Calculated properties

Crystal & Symmetry & System & Theory & Remark & Result & measured \\
\hline
Ti$_2$V$_2$Si$_3$Pd & Pm & - & TPSS & - & mean density of states in a window of roughly ±0.2 eV centred on E$_F$ 0.724 states/eV per atom & - \\
RbLaSn$_2$S$_6$ & P4/mmm & - & PBE & - & mean density of states in a window of roughly ±0.2 eV centred on E$_F$ 0.209 states/eV per atom & - \\
elemental selenium & Pm$\bar{3}$m & - & PBE+D3 & - & mean density of states in a window of roughly ±0.2 eV centred on E$_F$ 0.496 states/eV per atom; avg. Fermi velocity v$_F$ 15.89 10⁵ m/s; ΔE relative to P3221 125.8 meV per atom & - \\
In$_2$PSb & P3m1 & +1% biaxial strain in the (0001) plane & PBE+D3 & - & mean density of states in a window of roughly ±0.2 eV centred on E$_F$ 0.051 states/eV per atom & - \\
TiPtSe$_4$ & P$\bar{3}$m1 & - & LDA (VWN) & - & mean density of states in a window of roughly ±0.2 eV centred on E$_F$ 0.306 states/eV per atom & - \\
face-centered cubic elemental ruthenium & - & - & PBEsol & - & mean density of states in a window of roughly ±0.2 eV centred on E$_F$ 1.057 states/eV per atom; avg. Fermi velocity v$_F$ 6.914 10⁵ m/s; isotropic shear modulus μ (Hill approximation) 203.4 GPa; VRH-averaged elastic modulus E 507.7 GPa; elastic stiffness coefficient c$_{11}$ 517.3 GPa; elastic stiffness coefficient c$_{12}$ 245.6 GPa & Ru (hcp, P63/mmc): shear modulus 173 GPa (298 K, annealed), Young's modulus 414 GPa (293 K, static) \\
L10 AuAg & P4/mmm & - & PBE & - & mean density of states in a window of roughly ±0.2 eV centred on E$_F$ 0.245 states/eV per atom; avg. Fermi velocity v$_F$ 11.47 10⁵ m/s & - \\
Ag3Sb & P63/mmc & - & LDA & doubtful & mean density of states in a window of roughly ±0.2 eV centred on E$_F$ 0.185 states/eV per atom & - \\